GGA-PBEsol predicts that a neutral oxygen vacancy defect (Vac_O) (site 2 of 5) in Ba2 Mo1 O8 Ru1 Sr2 (Amm2, orthorhombic) (28-atom cell, from the pure elements) (remark: doubtful: it includes the strain energy of another functional's geometry) has a defect formation energy of 5.65 eV.

PET-OMat-S (machine-learned potential) predicts that a neutral tin vacancy defect (Vac_Sn) in Hf1 O4 Sn1 (Cmmm, orthorhombic) (24-atom cell, from the pure elements) has a defect formation energy of 11.45 eV.

SevenNet-l3i5 (machine-learned potential) gives a neutral sulfur vacancy defect (Vac_S) (site 2 of 2) in Mg2 S3 Sn1 (Immm, orthorhombic) (30-atom cell, from the pure elements) a defect formation energy of 2.18 eV.

r2SCAN+SOC gives a neutral Nb-on-Sb antisite in Nb3Sb (P42/mmc) (under -2.4% of biaxial strain in the (001) plane, 32-atom cell, Nb-rich) (remark: doubtful: it includes the strain energy of another functional's geometry) a defect formation energy of 0.31 eV.

r2SCAN+rVV10 gives neutral hydrogen at an interstitial site (H_i) in Ge3 O8 Si1 (C2/m, monoclinic) (36-atom cell, from the pure elements) (remark: doubtful: it includes the strain energy of another functional's geometry) a defect formation energy of 2.87 eV.

GGA-PBEsol gives a neutral silicon vacancy defect (Vac_Si) (site 2 of 2) in O8 Si3 Sn1 (Cmmm, orthorhombic) (24-atom cell, from the pure elements) (remark: doubtful: the cell isn't fully relaxed) a defect formation energy of 13.52 eV.

GGA-PBE predicts that a neutral silicon vacancy defect (Vac_Si) (next to 6 Ni and 2 Si) in Ge1 Ni4 Si3 (Pm, monoclinic) (32-atom cell, from the pure elements) has a defect formation energy of 1.92 eV.

LAK gives neutral copper at an interstitial site (Cu_i) in Mo1 S4 Ta1 (P-6m2, hexagonal) (24-atom cell, from the pure elements) (remark: doubtful: it includes the strain energy of another functional's geometry) a defect formation energy of 0.26 eV.

LDA predicts that neutral germanium on the silicon site (Ge_Si) in Ge3 Si1 (R-3m, rhombohedral) (72-atom cell, Si-rich) (remark: doubtful: it includes the strain energy of another functional's geometry) has a defect formation energy of -0.13 eV.

PW91 predicts that neutral sulfur on the silicon site (S_Si) in tetragonal SiS2 (24-atom cell, Si-rich) has a defect formation energy of 5.15 eV.

PET-OMat-S (machine-learned potential) predicts that neutral hydrogen at an interstitial site (H_i) in Al2 Co1 (P-3m1, trigonal) (27-atom cell, Co-rich) has a defect formation energy of 0.07 eV.

LAK predicts that neutral vanadium on the tantalum site in C3 Ta2 V1 (P-3m1, trigonal) (24-atom cell, from the pure elements) (remark: doubtful: it includes the strain energy of another functional's geometry) has a defect formation energy of 0.16 eV.